First-principles data

r2SCAN run on amorphous InGaZnO4, O atom (bonded to 1 Ga and 2 Zn; 3.16 Å from the defect) at interstitial H (charge +1; as a hydroxyl; nearest metals Ga at 2.4 Å, Zn at 2.6 Å, Ga at 2.6 Å, Ga at 3.1 Å and Zn at 3.1 Å) (remark: such values missed their lab check; a learned potential made the glass) finished: NQCC C_Q for ¹⁷O = 4.65 MHz, quadrupole asymmetry parameter η = 0.08
r2SCAN with semicore states run on amorphous indium gallium zinc oxide with an atomic ratio of In:Ga:Zn = 4:2:3, O atom (bonded to 1 In, 2 Ga and 1 Zn at 1.86 to 2.25 Å), defect-free, melt-quenched sample 6 (remark: such values missed their lab check; a learned potential made the glass) finished: NQCC C_Q for ¹⁷O = -2.37 MHz
r2SCAN run on amorphous In-Ga-Zn oxide (In:Ga:Zn = 1:3:6), O atom (bonded to 2 Ga and 1 Zn at 1.79 to 1.96 Å), defect-free, quenched sample 1 (remark: such values missed their lab check; a learned potential made the glass) finished: NQCC C_Q for ¹⁷O = 4.90 MHz, quadrupole asymmetry parameter η = 0.87
LAK on r2SCAN geometries run on a-InZnO (In:Zn = 1:5), O atom (bonded to 4 Zn at 1.91 to 2.06 Å), defect-free, melt-quenched sample 2 (remark: such values missed their lab check; a learned potential made the glass) finished: NQCC C_Q for ¹⁷O = -1.95 MHz
LAK on r2SCAN geometries run on amorphous In-Ga oxide (In:Ga = 1:1), O atom (bonded to 2 In and 2 Ga; 2.51 Å from the defect) at an O vacancy holding one H (charge -1; as H on metal; the missing O was bonded to 3 In and 1 Ga; nearest metals In at 2.0 Å, Ga at 2.1 Å, In at 2.2 Å, In at 2.4 Å and Ga at 3.2 Å) (remark: such values missed their lab check; a learned potential made the glass; it may ionize in a larger cell; metals trap two of the electrons, and in HSE06 such forms are almost never as stable as charge +1) finished: NQCC C_Q for ¹⁷O = 3.11 MHz
r2SCAN run on a-InZnO (In:Zn = 5:1), O atom (bonded to 4 In; 3.98 Å from the defect) at an O vacancy (charge 0; the missing O was bonded to 3 In; nearest metals In at 1.9 Å, In at 2.5 Å, In at 2.5 Å, In at 3.1 Å and In at 3.3 Å) (remark: such values missed their lab check; a learned potential made the glass; it may ionize in a larger cell) finished: NQCC C_Q for ¹⁷O = -1.50 MHz, quadrupole asymmetry parameter η = 0.53
HSE06 on r2SCAN geometries run on amorphous In-Ga-Zn oxide (In:Ga:Zn = 1:4:1), O atom (bonded to 1 In and 2 Ga; to 1 In and 3 Ga without the defect; 2.55 Å from the defect) at an O vacancy holding two H (charge 0; as two H on metals; the missing O was bonded to 3 Ga; nearest metals Ga at 1.8 Å, Ga at 2.0 Å, Ga at 2.4 Å, Ga at 2.8 Å and Zn at 3.2 Å) (remark: such values missed their lab check; a learned potential made the glass) finished: NQCC C_Q for ¹⁷O = 3.95 MHz
LAK on r2SCAN geometries run on amorphous indium gallium zinc oxide with an atomic ratio of In:Ga:Zn = 1:3:2, O atom (bonded to 2 Ga and 2 Zn; 3.96 Å from the defect) at an O vacancy (charge 0; the missing O was bonded to 1 In, 1 Ga and 2 Zn; nearest metals Ga at 1.5 Å, Zn at 1.5 Å, Zn at 2.3 Å, In at 2.7 Å and Ga at 3.4 Å) (remark: such values missed their lab check; a learned potential made the glass) finished: NQCC C_Q for ¹⁷O = 1.33 MHz
LAK on r2SCAN geometries run on amorphous indium gallium zinc oxide with an atomic ratio of In:Ga:Zn = 5:1:3, O atom (neighbours Zn at 2.11 Å (which has 4 O), In at 2.12 Å (5 O), Zn at 2.20 Å (5 O), In at 2.32 Å (5 O); 2.54 Å from the defect) at an O vacancy (charge +2; the missing O was bonded to 3 In; nearest metals In at 2.3 Å, In at 2.6 Å, In at 2.6 Å, Zn at 2.9 Å and In at 2.9 Å) (remark: such values missed their lab check; a learned potential made the glass) finished: NQCC C_Q for ¹⁷O = -1.64 MHz, quadrupole asymmetry parameter η = 0.22
r2SCAN run on amorphous In-Ga-Zn oxide (In:Ga:Zn = 2:1:2), O atom (bonded to 1 In and 2 Ga; 2.86 Å from the defect) at interstitial H (charge -1; as H on metal; nearest metals Ga at 1.6 Å, Ga at 2.1 Å, Zn at 2.9 Å, Ga at 3.2 Å and Ga at 3.2 Å) (remark: such values missed their lab check; a learned potential made the glass; usually not the lowest form at this charge; the sign means little, as η is near 1) finished: NQCC C_Q for ¹⁷O = 3.89 MHz, quadrupole asymmetry parameter η = 0.99
HSE06 on r2SCAN geometries run on amorphous indium gallium zinc oxide with an atomic ratio of In:Ga:Zn = 1:2:1, O atom (bonded to 2 Ga and 1 Zn; 3.95 Å from the defect) at interstitial H (charge -1; as a hydroxyl; nearest metals Ga at 2.4 Å, Zn at 2.5 Å, Zn at 2.5 Å, In at 2.6 Å and Ga at 2.8 Å) (remark: such values missed their lab check; a learned potential made the glass; metals trap two of the electrons, and in HSE06 such forms are almost never as stable as charge +1) finished: NQCC C_Q for ¹⁷O = 5.64 MHz
r2SCAN with semicore states run on amorphous indium gallium zinc oxide with an atomic ratio of In:Ga:Zn = 3:1:2, O atom (bonded to 3 In and 1 Zn at 2.00 to 2.24 Å), defect-free, melt-quenched sample 4 (remark: such values missed their lab check; a learned potential made the glass; the sign means little, as η is near 1) finished: NQCC C_Q for ¹⁷O = -2.62 MHz